## monoclinic BaV3O8 [P21/m], manganese on the vanadium site (Mn(V)) (site 1 of 3), 1 out of 12
HSE results
cell spin magnetic moment: 6 Bohr magnetons
maximum local spin moment: 2.671 Bohr magnetons